Calculated properties

Sn2GeSi3N8 [Pm]
functional: SevenNet-0 (machine-learned potential)
compression modulus: 166 GPa

bct elemental tin [I4/mmm]
functional: LDA
compression modulus: 59 GPa
measured: bulk modulus = 56.65 GPa (body-centered tetragonal, high-pressure phase, extrapolated to zero pressure, diamond anvil XRD)